Calculations on a shorted metal-ferroelectric-metal structure of Pca2_1 Hf0.5Zr0.5O2(001) with Pd(111) as top and bottom electrodes (8-cation-layer film, cation-ordered, fcc Pd electrodes strained to the film's lattice, monodomain, sharp interfaces, polarization referenced to the cubic fluorite phase) with LDA on r²SCAN+rVV10 geometries (remark: the same calculation in HSE06 missed its lab check; the electrode is strained by up to 5.4%) yield a conduction-band offset from the electrode Fermi level (P away from the interface) of 2.02 eV, an n-type SBH (polarization into the interface) of 2.64 eV, a hole barrier Φh at the interface with negative bound polarization charge of 1.97 eV and a depth of the valence-band maximum below the electrode Fermi level (P toward the interface) of 1.35 eV.
With self-consistent HSE06 on r²SCAN+rVV10 geometries, we obtain for a shorted capacitor of tetragonal (P4mm) BaTiO3 (001) between Ag(001) electrodes (17 cation planes thick, ending in BaO, fcc Ag strained to fit the film, abrupt single-domain model) (remark: the same calculation in HSE06 missed its lab check; sensitive to the k-mesh; a hybrid is unreliable in the metal) a conduction-band offset from the electrode Fermi level (P away from the interface) of 1.82 eV, an n-type SBH (polarization into the interface) of 0.97 eV, a hole barrier Φh at the interface with negative bound polarization charge of 1.49 eV and a depth of the valence-band maximum below the electrode Fermi level (P toward the interface) of 2.34 eV.
Calculations on a shorted capacitor of wurtzite Al0.67Sc0.33N (0001) between Mo(110) electrodes (8 cation planes thick, ordered alloy with zigzag chains of the rarer cation, at +2% biaxial strain, bcc Mo strained to fit the film, abrupt single-domain model) with LDA on r²SCAN+rVV10 geometries (remark: the same calculation in HSE06 missed its lab check; the electrode is strained by up to 5.7%) yield a conduction-band offset from the electrode Fermi level (P away from the interface) of 0.53 eV, an n-type SBH (polarization into the interface) of 0.73 eV, a hole barrier Φh at the interface with negative bound polarization charge of 1.79 eV and a depth of the valence-band maximum below the electrode Fermi level (P toward the interface) of 1.59 eV.
With TASK on r²SCAN+rVV10 geometries, we obtain for a shorted metal-ferroelectric-metal structure of Pca2_1 ZrO2(111) with Ru(0001) as top and bottom electrodes (film thickness: 10 cation planes, electrodes: hcp Ru strained to the film, interfaces: abrupt, single domain, P reference: cubic fluorite) (remark: the same calculation in HSE06 missed its lab check) a conduction-band offset from the electrode Fermi level (P away from the interface) of 1.96 eV, an n-type SBH (polarization into the interface) of 2.23 eV, a hole barrier Φh at the interface with negative bound polarization charge of 3.13 eV and a depth of the valence-band maximum below the electrode Fermi level (P toward the interface) of 2.86 eV.
With spin-polarized r²SCAN+rVV10 on geometries relaxed without spin, we obtain for a shorted capacitor of polar (Pca21) Hf0.5Zr0.5O2 (001) on Ti-ended TiN(111) and under Au(111) (8 cation planes thick, ordered alloy, rock-salt TiN and fcc Au strained to fit the film, abrupt single-domain model, polarization counted from cubic fluorite, polarized toward the top interface) (remark: the same calculation in HSE06 missed its lab check; an electrode reconstructed) a conduction-band offset from the electrode Fermi level (P away from the interface) of 1.31 eV, an n-type SBH (polarization into the interface) of 3.48 eV, a hole barrier Φh at the interface with negative bound polarization charge of 3.40 eV and a depth of the valence-band maximum below the electrode Fermi level (P toward the interface) of 1.23 eV.
Calculations on a shorted metal-ferroelectric-metal structure of Pca2_1 Hf0.5Zr0.5O2(001) with O-terminated RuO2(100) as top and bottom electrodes (8 cation planes thick, ordered alloy, rutile RuO2 strained to fit the film, abrupt single-domain model, polarization counted from cubic fluorite, with 1/2 O added and 1/2 H added for each outermost cation at its top interface, polarized away from the top interface) with spin-polarized r²SCAN+rVV10 on geometries relaxed without spin (remark: the same calculation in HSE06 missed its lab check; sensitive to spin; the film became distorted at an interface) yield a conduction-band offset from the electrode Fermi level (P away from the interface) of 3.82 eV, an n-type SBH (polarization into the interface) of 2.07 eV, a hole barrier Φh at the interface with negative bound polarization charge of 0.79 eV and a depth of the valence-band maximum below the electrode Fermi level (P toward the interface) of 2.54 eV.
Calculations on a shorted capacitor of polar (Pca21) HfO2 (001) between W(110) electrodes (8 cation planes thick, bcc W strained to fit the film, abrupt single-domain model, polarization counted from cubic fluorite, with 1 O removed for each outermost cation at its top interface, polarized away from the top interface) with RPBE on r²SCAN+rVV10 geometries (remark: the same calculation in HSE06 missed its lab check) yield a conduction-band offset from the electrode Fermi level (P away from the interface) of 1.58 eV, an n-type SBH (polarization into the interface) of 2.20 eV, a hole barrier Φh at the interface with negative bound polarization charge of 3.02 eV and a depth of the valence-band maximum below the electrode Fermi level (P toward the interface) of 2.40 eV.
Calculations on a shorted metal-ferroelectric-metal structure of Pca2_1 Hf0.5Zr0.5O2(001) with Ti-terminated TiN(111) as top and bottom electrodes (8 cation planes thick, ordered alloy, rock-salt TiN strained to fit the film, single domain, polarization counted from cubic fluorite, with Al in place of all the outermost cations and 1/2 O removed for each outermost cation at its top interface, polarized toward the top interface) with HSE06 band edges on the r²SCAN+rVV10 line-up (remark: this method missed its lab check; an interface reacted) yield a conduction-band offset from the electrode Fermi level (P away from the interface) of 1.31 eV, an n-type SBH (polarization into the interface) of 0.98 eV, a hole barrier Φh at the interface with negative bound polarization charge of 4.44 eV and a depth of the valence-band maximum below the electrode Fermi level (P toward the interface) of 4.77 eV.
Calculations on the CoSi2(001)/Pca2_1-Hf0.5Zr0.5O2(001)/CoSi2(001) junction in short circuit with Si termination of both electrodes (8 cation planes thick, ordered alloy, fluorite-type CoSi2 strained to fit the film, abrupt single-domain model, polarization counted from cubic fluorite, with 1/2 H added for each outermost cation at its top interface, polarized toward the top interface) with r²SCAN+rVV10 (remark: the same calculation in HSE06 missed its lab check; the electrode is strained by up to 5.1%) yield a conduction-band offset from the electrode Fermi level (P away from the interface) of 1.46 eV, an n-type SBH (polarization into the interface) of 0.98 eV, a hole barrier Φh at the interface with negative bound polarization charge of 3.12 eV and a depth of the valence-band maximum below the electrode Fermi level (P toward the interface) of 3.60 eV.
With RPBE on r²SCAN+rVV10 geometries, we obtain for a shorted capacitor of monoclinic (P21/c) Hf0.5Zr0.5O2 (001) between Ni(001) electrodes (8 cation planes thick, ordered alloy, clamped to the polar phase's lattice, twofold axis a along the polar phase's long axis, fcc Ni strained to fit the film, abrupt single-domain model) (remark: the same calculation in HSE06 missed its lab check) a mean electron SBH of the two contacts of 1.12 eV and a ΦBp (mean of top and bottom interfaces) of 2.80 eV.
With PBEsol on r²SCAN+rVV10 geometries, we obtain for a shorted metal-ferroelectric-metal structure of Pca2_1 Hf0.5Zr0.5O2(111) with Ru(0001) as top and bottom electrodes (6 cation planes, ordered alloy, hcp Ru strained to fit the film, single-domain abrupt model, P vs cubic fluorite, top-interface electrode layer of Mo instead of Ru, P↓ away from the top) (remark: the same calculation in HSE06 missed its lab check) a conduction-band offset from the electrode Fermi level (P away from the interface) of 0.98 eV, an n-type SBH (polarization into the interface) of 1.76 eV, a hole barrier Φh at the interface with negative bound polarization charge of 3.05 eV and a depth of the valence-band maximum below the electrode Fermi level (P toward the interface) of 2.27 eV.
With RPBE on r²SCAN+rVV10 geometries, we obtain for a shorted metal-ferroelectric-metal structure of Pca2_1 ZrO2(001) with N-terminated TiN(111) as top and bottom electrodes (8-cation-layer film, NaCl-type TiN coherently strained to it, single domain, atomically abrupt interfaces, cubic fluorite as the polarization reference) (remark: the same calculation in HSE06 missed its lab check; an electrode reconstructed) a conduction-band offset from the electrode Fermi level (P away from the interface) of 2.09 eV, an n-type SBH (polarization into the interface) of 3.64 eV, a hole barrier Φh at the interface with negative bound polarization charge of 1.89 eV and a depth of the valence-band maximum below the electrode Fermi level (P toward the interface) of 0.35 eV.
Calculations on a shorted metal-ferroelectric-metal structure of Pca2_1 Hf0.5Zr0.5O2(001) with O-terminated IrO2(100) as top and bottom electrodes (8 cation planes thick, ordered alloy, rutile IrO2 strained to fit the film, abrupt single-domain model, polarization counted from cubic fluorite, with 1 O removed for each outermost cation at its top interface, polarized toward the top interface) with PBEsol on r²SCAN+rVV10 geometries (remark: the same calculation in HSE06 missed its lab check; some inner layers became tetragonal or distorted; an electrode reconstructed) yield a conduction-band offset from the electrode Fermi level (P away from the interface) of 3.10 eV, an n-type SBH (polarization into the interface) of 1.37 eV, a hole barrier Φh at the interface with negative bound polarization charge of 0.94 eV and a depth of the valence-band maximum below the electrode Fermi level (P toward the interface) of 2.67 eV.
With spin-polarized r²SCAN+rVV10 on geometries relaxed without spin, we obtain for polar o-phase (Pca21) Hf0.5Zr0.5O2(001) with RuAl(110) top and bottom contacts shorted together (N = 8 cation planes, ordered alloy, CsCl-type RuAl electrodes strained to the film, abrupt, single domain, P zero in cubic fluorite, 1/2 extra O per outermost cation at the top interface, P pointing away from the bottom interface) (remark: the same calculation in HSE06 missed its lab check) a conduction-band offset from the electrode Fermi level (P away from the interface) of 1.60 eV, an n-type SBH (polarization into the interface) of 1.64 eV, a hole barrier Φh at the interface with negative bound polarization charge of 3.01 eV and a depth of the valence-band maximum below the electrode Fermi level (P toward the interface) of 2.97 eV.
With PBEsol on r²SCAN+rVV10 geometries, we obtain for a shorted capacitor of monoclinic (P21/c) HfO2 (001) between O-ended RuO2(100) electrodes (8 cation planes thick, clamped to the polar phase's lattice, twofold axis a along the polar phase's long axis, rutile RuO2 strained to fit the film, single domain) (remark: the same calculation in HSE06 missed its lab check; an electrode reconstructed; an interface reacted) a mean electron SBH of the two contacts of 2.59 eV and a ΦBp (mean of top and bottom interfaces) of 1.47 eV.
Calculations on a shorted capacitor of wurtzite Al0.67Sc0.33N (0001) between Ti-ended TiN(111) electrodes (8 cation planes thick, ordered alloy with zigzag chains of the rarer cation, rock-salt TiN strained to fit the film, single domain, with Si in place of all the outermost cations at its top interface, polarized toward the top interface) with r²SCAN+rVV10 (remark: the same calculation in HSE06 missed its lab check; the electrode is strained by up to 5.6%) yield a conduction-band offset from the electrode Fermi level (P away from the interface) of 0.65 eV, an n-type SBH (polarization into the interface) of 1.90 eV, a hole barrier Φh at the interface with negative bound polarization charge of 2.66 eV and a depth of the valence-band maximum below the electrode Fermi level (P toward the interface) of 1.41 eV.